{"compound": "GaAs", "system": "(110) film, about 10 Å thick, with Sb for the outermost As", "method": "r²SCAN", "EA [eV]": 4.08}
{"compound": "HfZrN2Cl2", "system": "sheet", "method": "GGA-PBE", "EA [eV]": 4.50}
{"compound": "GaInSe₂", "space_group": "No. 186", "system": "atomically thin sheet, 1-layer-thick film", "method": "PET-MAD-S 1.6+D3(BJ) (machine-learned potential)", "cleavage energy [J/m^2]": 0.30}
{"compound": "NaLiAl2O4", "space_group": "C2/m", "system": "(010) surface, 5.7 Å film", "method": "GGA-PBEsol", "⟨d_NN⟩ [Å]": 1.861, "vertical distance between the film's topmost and bottommost nuclei [Å]": 5.017, "shortest interatomic distance d_min [Å]": 1.751}
{"compound": "SnNbTe₄", "space_group": "No. 10", "system": "Sn-site In, 1 out of 4", "method": "PBE+D3(BJ)", "DOS within ~0.4 eV of E_F [states/eV per atom]": 0.527}
{"compound": "SiSSe", "system": "atomically thin sheet", "method": "HSE", "remark": "doubtful", "EA [eV]": 5.09}
{"compound": "GaHf(112̄0) slab", "space_group": "No. 187", "system": "film thickness 10.9 Å", "method": "r²SCAN", "remark": "doubtful: it includes the strain energy of another functional's geometry", "specific surface energy [J/m^2]": 1.37}
{"compound": "C49 TiSi2", "space_group": "Cmcm", "system": "(001) surface, 3.6 Å film", "method": "PET-OMAD-S (machine-learned potential)", "specific surface energy [J/m^2]": 1.88}
{"compound": "tetragonal Nb₄N₃(100) slab", "system": "film thickness 4.4 Å", "method": "GGA-PBEsol", "vacuum work function [eV]": 3.29}
{"compound": "CdMgO₂", "space_group": "No. 123", "method": "GGA-PBEsol", "Debye temperature from elastic constants [K]": 506.0}
{"compound": "NbAlTe₄", "system": "atomically thin sheet", "method": "WC", "DOS within ~0.4 eV of E_F [states/eV per atom]": 0.426}
{"compound": "ZnHgS₂", "space_group": "No. 156", "method": "GGA-PBEsol", "cell volume per atom [A^3/atom]": 22.2}
{"compound": "ReNa₂I₆", "system": "atomically thin sheet", "method": "GGA-PBEsol", "unit-cell edge length a [Å]": 7.576, "⟨d_NN⟩ [Å]": 2.821, "vertical height h between the lowest and highest atoms [Å]": 3.240, "mean shortest distance from I to any other atom [Å]": 2.726}
{"compound": "AlInSb₂", "space_group": "No. 160", "system": "Al-site Pb, 1 out of 7", "method": "GGA-PBE", "calculated E_gap (HOMO-LUMO) [eV]": 0.000}
{"compound": "Ba2HfO4", "space_group": "I4/mmm", "system": "(001) surface, 6.8 Å film", "method": "HSE06@PBE", "IP [eV]": 4.83}
{"compound": "SnZrGe₂O₈", "space_group": "No. 21", "method": "rigid-ion Morse (force field)", "cell volume per atom [A^3/atom]": 12.0}